First-principles data

- atomic I adsorbed on Si-terminated MnP-type RhSi(011) (axes b < a < c) precovered with 12.6 Si per nm², in-plane cell area 1.58 nm²: rev-vdW-DF2 (remark: the search may have missed a lower arrangement of the layer) shortest I–Si bond length between adsorbate and surface 2.52 Å